Computed values

Compound	System	Functional	Remark	Result
volume diffusion of H in fcc Cu	-	r2SCAN meta-GGA	this method missed its lab check	migration barrier of the interstitial H 0.36 eV
Si	substitutional iodine (I(Si)), defect charge +2, spin moment 1 μ_B, 1×10²⁰ defects per cm³, phonon-electron scattering not included	PBEsol (partly with r²SCAN force constants) + T-matrix and Boltzmann transport	the same calculation in r2SCAN missed its lab check on dopants that give free carriers; leaves out scattering by the defect's spin or reorientation; from a small supercell, whose images affect the defect strongly	mean phonon-defect scattering rate (1 THz) 1.3 ns⁻¹; mean phonon-defect scattering rate (1.5 THz) 18 ns⁻¹; mean phonon-defect scattering rate (2 THz) 610 ns⁻¹; mean phonon-defect scattering rate (3 THz) 120 ns⁻¹; mean phonon-defect scattering rate (4 THz) 150 ns⁻¹; mean phonon-defect scattering rate (6 THz) 110 ns⁻¹